| Compound | Symmetry | System | Functional | Remark | Result |
|---|---|---|---|---|---|
| Li₅TaO₅ | C2/m, no. 12 | conduction electrons | r2SCAN + SOC | - | highest power factor normalised by the relaxation time at 300 K 19 ×10¹⁰ W/(m K² s); highest power factor normalised by the relaxation time at 600 K 37 ×10¹⁰ W/(m K² s); highest power factor normalised by the relaxation time at 900 K 54 ×10¹⁰ W/(m K² s) |
| zircon-type tantalum borate | - | conduction electrons | r2SCAN + SOC | - | highest power factor normalised by the relaxation time at 300 K 25 ×10¹⁰ W/(m K² s); highest power factor normalised by the relaxation time at 600 K 36 ×10¹⁰ W/(m K² s); highest power factor normalised by the relaxation time at 900 K 39 ×10¹⁰ W/(m K² s) |
| copper barium tin selenide (BaCu₂SnSe₄) | Ama2, no. 40 | conduction electrons | HSE06 + SOC | - | highest power factor normalised by the relaxation time at 300 K 7.1 ×10¹⁰ W/(m K² s); highest power factor normalised by the relaxation time at 600 K 17 ×10¹⁰ W/(m K² s); highest power factor normalised by the relaxation time at 900 K 23 ×10¹⁰ W/(m K² s) |
| Ba₂Nb₂O₇ | C2/m, no. 12 | conduction electrons | HSE06 + SOC | - | maximum PF/τ at 300 K with a Seebeck coefficient of at least 100 μV/K in magnitude 7.7 ×10¹⁰ W/(m K² s) |
| delta′-strontium metasilicate | P2₁/c, no. 14 | conduction electrons | r2SCAN + SOC | - | highest power factor normalised by the relaxation time at 300 K 2.7 ×10¹⁰ W/(m K² s); highest power factor normalised by the relaxation time at 600 K 7.8 ×10¹⁰ W/(m K² s); highest power factor normalised by the relaxation time at 900 K 14 ×10¹⁰ W/(m K² s) |
| Ba(N₃)Cl | P2₁/m, no. 11 | conduction electrons | r2SCAN + SOC | - | highest power factor normalised by the relaxation time at 300 K 4.8 ×10¹⁰ W/(m K² s); highest power factor normalised by the relaxation time at 600 K 12 ×10¹⁰ W/(m K² s); highest power factor normalised by the relaxation time at 900 K 19 ×10¹⁰ W/(m K² s) |
| SrGe₆N₈ | Imm2, no. 44 | free holes | r2SCAN + SOC | - | highest power factor normalised by the relaxation time at 300 K 18 ×10¹⁰ W/(m K² s); highest power factor normalised by the relaxation time at 600 K 25 ×10¹⁰ W/(m K² s); highest power factor normalised by the relaxation time at 900 K 25 ×10¹⁰ W/(m K² s) |
| chromium trioxide (CrO₃) | Ama2, no. 40 | free holes | r2SCAN + SOC | - | highest power factor normalised by the relaxation time at 300 K 24 ×10¹⁰ W/(m K² s); highest power factor normalised by the relaxation time at 600 K 41 ×10¹⁰ W/(m K² s); highest power factor normalised by the relaxation time at 900 K 50 ×10¹⁰ W/(m K² s) |
| Ag₂HgGeTe₂S₂ | C2, no. 5 | free holes | r2SCAN + SOC | The undoped crystal's own electrons and holes change the coefficient by 10 μV/K or more up to 10¹⁹ per cm³ at 600 K and up to 10²⁰ at 900 K, and the second set's often at heavier doping and lower temperature too. Those values, of which some even have their sign reversed, hang on the gap, and on giving electrons and holes the same relaxation time. r2SCAN usually makes a gap too narrow. HSE06 gives these bands a gap of 0.75 eV | maximum PF/τ at 300 K with a Seebeck coefficient of at least 100 μV/K in magnitude 17 ×10¹⁰ W/(m K² s) |
| copper selenophosphate (Cu₃PSe₄) | I4̄2m, no. 121 | free holes | HSE06 + SOC | - | maximum PF/τ at 300 K with a Seebeck coefficient of at least 100 μV/K in magnitude 10 ×10¹⁰ W/(m K² s) |
| InAl3As4 | P-43m | electrons | HSE06 + SOC | - | highest power factor normalised by the relaxation time at 300 K 10 ×10¹⁰ W/(m K² s); highest power factor normalised by the relaxation time at 600 K 40 ×10¹⁰ W/(m K² s); highest power factor normalised by the relaxation time at 900 K 86 ×10¹⁰ W/(m K² s) |
| In3VO7 | Cmcm | holes | HSE06 + SOC | - | highest power factor normalised by the relaxation time at 300 K 19 ×10¹⁰ W/(m K² s); highest power factor normalised by the relaxation time at 600 K 33 ×10¹⁰ W/(m K² s); highest power factor normalised by the relaxation time at 900 K 37 ×10¹⁰ W/(m K² s) |